HSE06 gives orthorhombic K2CuCo2(SH)S3 (space group Aem2, no. 39) a calculated least direct gap of 2.52 eV.